We ran DFT (PBEsol) on 3C-SiC (space group F-43m) (+1% biaxial strain in the (111) plane) and found that its strain energy E<sub>s</sub> is 3.570 meV atom⁻¹ and its average in-plane stress (tensile positive) is 5.691 GPa.
We ran r2SCAN meta-GGA on SrAlGaB<sub>2</sub>O<sub>7</sub> (space group R3) (-3% biaxial strain in the (0001) plane) and found that its strain energy E<sub>s</sub> is 14.46 meV atom⁻¹ and its average in-plane stress (tensile positive) is -5.429 GPa.
We ran BEEF-vdW on 4H-ZnS (space group P6<sub>3</sub>mc) (-1% uniaxial strain along [0001]) and found that its strain energy E<sub>s</sub> is 0.813 meV atom⁻¹ and its uniaxial stress (+ tensile, − compressive) is -1.146 GPa.
We ran r2SCAN+D3(BJ) on GaCl (space group C2/m) (+3.6% shear strain between [100] and [010]) and found that its strain energy E<sub>s</sub> is 1.628 meV atom⁻¹ and its shear stress σ<sub>s</sub> is 0.535 GPa.
We ran PBEsol+D3(BJ) on AlBP<sub>2</sub> (space group P3m1) (+2% uniaxial strain along [11-20], other dimensions held) and found that its strain energy E<sub>s</sub> is 3.642 meV atom⁻¹ and its uniaxial stress (+ tensile, − compressive) is 3.891 GPa.
We ran PET-OMAD-S (machine-learned potential) on GaAl<sub>3</sub>PAs<sub>3</sub> (space group Cm) (-0.5% biaxial strain in the (010) plane) and found that its strain energy E<sub>s</sub> is 0.506 meV atom⁻¹ and its average in-plane stress (tensile positive) is -0.720 GPa.
We ran MACE-MPA-0 (machine-learned potential) on B27 TiSi (+1% biaxial strain in the (001) plane, other dimensions held) and found that its strain energy E<sub>s</sub> is 3.142 meV atom⁻¹ and its average in-plane stress (tensile positive) is 3.338 GPa.
We ran BLYP on LiNbO3-type ZnSnO3 (space group R3c) (+1% biaxial strain in the (11-20) plane) and found that its strain energy E<sub>s</sub> is 1.721 meV atom⁻¹ and its average in-plane stress (tensile positive) is 2.473 GPa.
We ran MACE-MPA-0 (machine-learned potential) on Cs2ZnF5 (space group P4/mmm) (-1% biaxial strain in the (001) plane) and found that its strain energy E<sub>s</sub> is 0.462 meV atom⁻¹ and its average in-plane stress (tensile positive) is -0.287 GPa.
When TaMo5 (space group P2/m) (-1% uniaxial strain along [100]) is calculated with EAM (force field), the strain energy E<sub>s</sub> is 1.466 meV atom⁻¹ and the uniaxial stress (+ tensile, − compressive) is -2.951 GPa.
When CaBi (space group P6<sub>3</sub>/mmc) (-0.8% biaxial strain in the (0001) plane) is calculated with PET-OMat-S (machine-learned potential), the strain energy E<sub>s</sub> is 1.337 meV atom⁻¹ and the average in-plane stress (tensile positive) is -0.796 GPa.
When B2 RuAl (+1% biaxial strain in the (110) plane) is calculated with PET-MAD-S 1.6 (machine-learned potential), the strain energy E<sub>s</sub> is 3.106 meV atom⁻¹ and the average in-plane stress (tensile positive) is 3.664 GPa.
When Sn2Ge3S2Se3 (space group R3m) (-2.25% uniaxial strain along [0001]) is calculated with MACE-MPA-0 (machine-learned potential), the strain energy E<sub>s</sub> is 0.364 meV atom⁻¹ and the uniaxial stress (+ tensile, − compressive) is -0.194 GPa.
When Zn<sub>2</sub>SnGeN<sub>4</sub> (space group I-4) (+1% uniaxial strain along [001], other dimensions held) is calculated with DFT (PBEsol), the strain energy E<sub>s</sub> is 0.882 meV atom⁻¹ and the uniaxial stress (+ tensile, − compressive) is 2.290 GPa.
We ran PET-OMat-S (machine-learned potential) on α-Sn (+1% biaxial strain in the (110) plane, other dimensions held) and found that its strain energy E<sub>s</sub> is 1.683 meV atom⁻¹ and its average in-plane stress (tensile positive) is 0.691 GPa.
We ran MACE-MPA-0 (machine-learned potential) on K<sub>3</sub>NaMoWO<sub>8</sub> (space group P3m1) (+0.5% uniaxial strain along [11-20]) (remark: doubtful: the cells may differ in a second way, such as a distortion that only some of them made, so their differences needn't come from the stated change) and found that its strain energy E<sub>s</sub> is -1.240 meV atom⁻¹ and its uniaxial stress (+ tensile, − compressive) is -0.607 GPa.